encounter complex of Pt(CH<sub>3</sub>)<sub>2</sub> and PH<sub>3</sub> en route to the oxidative-addition product PtH(CH<sub>3</sub>)<sub>2</sub>(PH<sub>2</sub>) in the gas phase, total electron spin 0
functional: ωB97X-D3(BJ)
P-H distance (bond that the reaction breaks): 1.41 Å
P-H Mayer bond order (bond that the reaction breaks): 0.95
Pt-P distance (bond that the reaction forms): 2.28 Å
Pt-P Mayer bond order (bond that the reaction forms): 0.86
Pt-H distance (bond that the reaction forms): 3.18 Å
Pt-H Mayer bond order (bond that the reaction forms): 0.00